HSE predicts that the (100) facet of Al4As3GaP2 in I-4m2, tetragonal (film thickness 7.9 Å) has a valence band maximum below the vacuum level of 5.9 eV.
r²SCAN gives the (11-20) surface of Pb3SnO6 in R-3 (8.9 Å film) (remark: doubtful: the cells may differ in a second way, such as a distortion that only some of them made, so their differences needn't come from the stated change) a valence band maximum below the vacuum level of 5.7 eV.
r2SCAN+rVV10 gives a two-dimensional structure of F12NiV2 in P-1, triclinic (number of layers: 1) a valence band maximum below the vacuum level of 8.4 eV.
HSE predicts that the (010) facet of CdPb2Se2Te in Immm, orthorhombic (film thickness 6.1 Å) (remark: doubtful: this k-mesh is coarse for a metal) has a valence band maximum below the vacuum level of 4.8 eV.